crystal	space group	functional	colour parameter L*	CIELAB red-green coordinate a*	CIELAB b*	CIE 1976 a,b chroma
BiCuS	Pnma	r2SCAN meta-GGA	72	0.00	-1	1
Al2Pt2MgCa	P-3m1	r2SCAN meta-GGA	84	-11	25	27
NiMn2Hf3	P4/mmm	r2SCAN meta-GGA	74	3	-3	4
hexagonal GaNiMn	-	r2SCAN meta-GGA	77	-1	5	5
Ru2La3	R-3c	r2SCAN meta-GGA	78	-1	-1	1
SnMgSr	P6_3mc	r2SCAN meta-GGA	82	-3	7	8
GaCu3Ba	Imma	r2SCAN meta-GGA	80	0.00	4	4
Y8As3PTe4	R-3m	r2SCAN+rVV10	58	-1	-6	6
Cu2Rh4B3	Amm2	r2SCAN meta-GGA	77	1	4	4
IrRhHf2	Cmcm	r2SCAN meta-GGA	75	1	5	5
CuFeZr2	P4/mmm	r2SCAN meta-GGA	75	-2	2	3
AlW3Ta4	Pmmm	r2SCAN meta-GGA	81	1	5	6
Sn2Au7Rb4	R-3m	r2SCAN meta-GGA	68	-2	-12	12
Pt5Pd7	C2/m	r2SCAN meta-GGA	90	0.00	5	5
Rh2NiW	Pmmn	r2SCAN meta-GGA	82	1	-3	3
Mo2C	R-3m	r2SCAN meta-GGA	74	4	-3	5
Pt9Zr2Sb	P4/mmm	r2SCAN meta-GGA	80	1	-2	2
AuNbB	Cmcm	r2SCAN meta-GGA	76	0.00	4	4
Al2RhZr6	P-62m	r2SCAN meta-GGA	78	1	-2	2
Ca2Zn15Al2	R-3m	r2SCAN meta-GGA	88	-2	-2	3
CaCoGe3	I4mm	r2SCAN meta-GGA	78	0.00	-1	1
PtBaSb	I4_1md	r2SCAN+rVV10	70	-1	11	11
ZnAu4AgMg2	P4/mmm	r2SCAN meta-GGA	92	-1	0.00	1
ScHfZr2	R3m	r2SCAN meta-GGA	80	0.00	3	3